First-principles data

monoclinic V2TaNb2C5 (space group C2/m, #12)
functional: GGA-PBEsol
lattice constant a: 10.18 Å
lattice constant b: 3.067 Å
lattice constant c: 7.506 Å

monoclinic Ge6SiC(010) (space group Cm, #8), film thickness 5.6 Å
functional: HISS
calculated band gap: 0.0 eV

tetragonal Ag2Al(101) (space group P4/nmm, #129), film thickness 11.1 Å
functional: r²SCAN+rVV10
work function: 4.3 eV

hexagonal YSeF (space group P6_3/mmc, #194), I-on-Se substitution (I_Se), 1 in every 8 substituted
functional: HSE
calculated gap between filled and empty levels: 0.000 eV